According to HSE06 (relaxed in HSE06) + transition-state theory with r2SCAN prefactors, interstitial H in amorphous In-Si-Zn-O with an In:Si:Zn atomic ratio of 3:1:2 (remark: a learned potential made the glass; the activation energy is too high, to judge by measurements on In-Ga-Zn oxides) has a sample-to-sample σ of the diffusion activation energy E_a(D), charge +1, temperature range 100–400 °C of 0.09 eV. According to DD-PBE0 + transition-state theory with r2SCAN prefactors, amorphous gallium zinc oxide (Ga:Zn = 1:5 in atomic ratio) with interstitial hydrogen (remark: a learned potential made the glass; the activation energy is too high, to judge by measurements) has a sample-to-sample σ of the diffusion activation energy E_a(D), charge +1, temperature range 100–400 °C of 0.22 eV.